First-principles data

CH$_{3}$ adsorbed on N/Ti-terminated TiN(100), lateral cell area: 1.07 nm² | optB88-vdW//rev-vdW-DF2 (remark: not checked against measurements; the surface itself rearranges; a forced packing, past saturation) | mean adsorption energy per adsorbate (negative if bound) (11.2 per nm²) -1.19 eV | mean adsorption energy per adsorbate (negative if bound) (12.1 per nm²) -0.62 eV
PF$_{3}$(ads) on Ni(111), lateral cell area: 0.85 nm² | optB88-vdW//rev-vdW-DF2 (remark: not checked against measurements) | mean adsorption energy per adsorbate (negative if bound) (1.2 per nm²) -1.43 eV | mean adsorption energy per adsorbate (negative if bound) (2.4 per nm²) -1.45 eV | mean adsorption energy per adsorbate (negative if bound) (3.5 per nm²) -1.48 eV | mean adsorption energy per adsorbate (negative if bound) (4.7 per nm²) -1.51 eV | mean adsorption energy per adsorbate (negative if bound) (5.9 per nm²) -1.04 eV
AlCl adsorbed on Al/Ni-terminated NiAl(110), lateral cell area: 0.94 nm² | optB88-vdW//rev-vdW-DF2 (remark: not checked against measurements; a forced packing, past saturation) | mean adsorption energy per adsorbate (negative if bound) (12.8 per nm²) -1.36 eV
AlF adsorbed on Al/Rh-terminated RhAl(110), lateral cell area: 1.01 nm² | RPBE//rev-vdW-DF2 (remark: not checked against measurements) | mean adsorption energy per adsorbate (negative if bound) (11.9 per nm²) -2.00 eV
an adlayer of PF3 on Rh(211), 1.07 nm² cell | rev-vdW-DF2 | mean adsorption energy per adsorbate (negative if bound) (6.6 per nm²) -1.35 eV
an adlayer of CO on Al-terminated RuAl(100), 1.07 nm² cell | rev-vdW-DF2 (remark: not checked against measurements) | mean adsorption energy per adsorbate (negative if bound) (0.9 per nm²) -0.86 eV | mean adsorption energy per adsorbate (negative if bound) (5.6 per nm²) -0.86 eV | mean adsorption energy per adsorbate (negative if bound) (7.4 per nm²) -0.87 eV | mean adsorption energy per adsorbate (negative if bound) (11.2 per nm²) -0.84 eV | mean adsorption energy per adsorbate (negative if bound) (13.0 per nm²) -0.71 eV | mean adsorption energy per adsorbate (negative if bound) (14.9 per nm²) -0.57 eV
Zn adatom layer on the (111) face of iridium, lateral cell area: 1.03 nm² | rev-vdW-DF2 (remark: not checked against measurements) | mean adsorption energy per adsorbate (negative if bound) (1.0 per nm²) -1.74 eV | mean adsorption energy per adsorbate (negative if bound) (15.5 per nm²) -1.92 eV | mean adsorption energy per adsorbate (negative if bound) (18.4 per nm²) -1.62 eV
(001) facet of θ-CuAl$_{2}$, Al-terminated, with adsorbed N(CH$_{3}$)$_{3}$, lateral cell area: 1.46 nm² | RPBE//rev-vdW-DF2 (remark: not checked against measurements) | mean adsorption energy per adsorbate (negative if bound) (0.7 per nm²) -0.21 eV | mean adsorption energy per adsorbate (negative if bound) (1.4 per nm²) -0.13 eV | mean adsorption energy per adsorbate (negative if bound) (2.1 per nm²) -0.03 eV | mean adsorption energy per adsorbate (negative if bound) (2.7 per nm²) 0.03 eV
CO(ads) on Mo(111), lateral cell area: 1.2 nm² | RPBE//rev-vdW-DF2 | mean adsorption energy per adsorbate (negative if bound) (14.1 per nm²) -0.90 eV
NH$_{3}$ adlayer on Si-terminated TiSi$_{2}$ (C54) (111), lateral cell area: 1.36 nm² | RPBE//rev-vdW-DF2 (remark: not checked against measurements) | mean adsorption energy per adsorbate (negative if bound) (0.7 per nm²) -0.24 eV | mean adsorption energy per adsorbate (negative if bound) (2.9 per nm²) -0.08 eV | mean adsorption energy per adsorbate (negative if bound) (4.4 per nm²) 0.06 eV
layer of adsorbed NH$_{3}$ on silicon-terminated Mo$_{5}$Si$_{3}$ (110), lateral cell area: 1.01 nm² | optB88-vdW//rev-vdW-DF2 (remark: not checked against measurements) | mean adsorption energy per adsorbate (negative if bound) (1.0 per nm²) -0.92 eV | mean adsorption energy per adsorbate (negative if bound) (2.0 per nm²) -0.87 eV | mean adsorption energy per adsorbate (negative if bound) (3.0 per nm²) -0.81 eV | mean adsorption energy per adsorbate (negative if bound) (4.0 per nm²) -0.62 eV | mean adsorption energy per adsorbate (negative if bound) (5.0 per nm²) -0.46 eV
an adlayer of CH3 on Si-terminated MnP-type RhSi(011) (axes b < a < c), 1.58 nm² cell | rev-vdW-DF2 (remark: not checked against measurements; the surface itself rearranges; at best metastable in rev-vdW-DF2; a forced packing, past saturation) | mean adsorption energy per adsorbate (negative if bound) (12.6 per nm²) -1.42 eV
an adlayer of CH3 on Si-terminated NbSi2(10-12), 1.53 nm² cell | RPBE//rev-vdW-DF2 (remark: not checked against measurements) | mean adsorption energy per adsorbate (negative if bound) (0.7 per nm²) -2.03 eV | mean adsorption energy per adsorbate (negative if bound) (2.6 per nm²) -1.98 eV | mean adsorption energy per adsorbate (negative if bound) (3.9 per nm²) -1.97 eV | mean adsorption energy per adsorbate (negative if bound) (5.2 per nm²) -1.96 eV
layer of adsorbed PF$_{3}$ on silicon-terminated Mo$_{3}$Si (110), lateral cell area: 1.35 nm² | RPBE//rev-vdW-DF2 (remark: not checked against measurements) | mean adsorption energy per adsorbate (negative if bound) (5.2 per nm²) -0.39 eV | mean adsorption energy per adsorbate (negative if bound) (5.9 per nm²) -0.21 eV
adsorbed NO on Si-terminated IrSi(011), with lattice axes ordered b < a < c, lateral cell area: 1.57 nm² | rev-vdW-DF2 (remark: not checked against measurements; the program warned about an electronic state) | mean adsorption energy per adsorbate (negative if bound) (10.2 per nm²) -1.30 eV
NO overlayer on CsCl-structured RuSi(110) with both Ru and Si exposed, lateral cell area: 0.97 nm² | rev-vdW-DF2 (remark: not checked against measurements) | mean adsorption energy per adsorbate (negative if bound) (12.3 per nm²) -1.36 eV